Computed values

## CuBiO₂ (copper bismuth oxide) (C2/m, No. 12), (010) surface plane, film thickness 3.6 Å
HSE06 results
ionisation energy: 5.55 eV

## Sb₃AsS₆ (P2₁/m, No. 11), 2D slab, 1-layer-thick film
HSE06+D3(BJ) results
ionisation energy: 5.92 eV

## SnS2, sheet
LDA results
ionisation energy: 6.89 eV

## Bi₃AsS₃(010) (P2₁/m, No. 11), film thickness 10.3 Å
TASK results
ionisation energy: 4.61 eV

## Ga₃Al₂N₂As₃(112̄0) (R3m, No. 160), film thickness 3.7 Å
HSE06 results
ionisation energy: 5.99 eV

## KLi₂LuSb₂ (potassium lithium lutetium antimonide) (P3̄m1, No. 164), (112̄0) surface plane, film thickness 11.5 Å
HSEsol results
ionisation energy: 3.92 eV

## Mg2TaN3, (100) film, about 10 Å thick ({11-20} on the underlying hexagonal axes), with Cd for the outermost Mg
TM results
ionisation energy: 5.05 eV

## In4P2AsSb (P3m1), (11-20) surface, 10.7 Å film
PBEsol results
ionisation energy: 4.86 eV